DFT results

We ran ωB97M-V//ωB97X-D3(BJ) on the gas-phase dissociative electron attachment e⁻ + CH2Ph → Ph⁻ + CH2 (parent molecule: benzyl radical) (remark: not checked against measurements) and found that its thermodynamic threshold (T = 0 K) is 4.18 eV. We ran ωB97M-V//ωB97X-D3(BJ) on the gas-phase dissociative ionization e⁻ + Cu(hfac)(vtms) → Cu(vtms)⁺ (rearranged) + hfac + 2 e⁻ (hfac: hexafluoroacetylacetonato, vtms: vinyltrimethylsilane) (remark: not checked against measurements) and found that its thermodynamic threshold (T = 0 K) is 10.47 eV. When the gas-phase dissociative ionization e⁻ + SeCl(SMe) → SeCl⁺ + SMe + 2 e⁻ is calculated with r2SCAN-D4//ωB97X-D3(BJ) (remark: not checked against measurements), the thermodynamic threshold (T = 0 K) is 11.69 eV. When the gas-phase dissociative ionization e⁻ + TaF2(OH) → TaF2⁺ + OH + 2 e⁻ is calculated with r2SCAN-D4//ωB97X-D3(BJ) (remark: not checked against measurements), the thermodynamic threshold (T = 0 K) is 13.39 eV. We ran CCSD(T)//ωB97X-D3(BJ) on the gas-phase dissociative ionization e⁻ + Mg(OH)(OEt) → Mg(OEt) + OH⁺ + 2 e⁻ (remark: not checked against measurements) and found that its thermodynamic threshold (T = 0 K) is 17.63 eV. When the CFBr₂ + F⁻ channel of DEA to gaseous CF₂Br₂ is calculated with CCSD(T)//ωB97X-D3(BJ) (remark: not checked against measurements), the thermodynamic threshold (T = 0 K) is 1.48 eV. We ran PBE0-D3(BJ)//ωB97X-D3(BJ) on the gas-phase dissociative electron attachment e⁻ + SnMe3(OCH2CF3) → SnMe2(OCH2CF3)⁻ + CH3 (remark: not checked against measurements) and found that its thermodynamic threshold (T = 0 K) is 0.66 eV. When the gas-phase dissociative ionization e⁻ + Zr(MeCp)Me → ZrMe + MeCp⁺ + 2 e⁻ is calculated with r2SCAN-D4//ωB97X-D3(BJ) (remark: not checked against measurements; a ground state's spin is unsure), the thermodynamic threshold (T = 0 K) is 12.24 eV.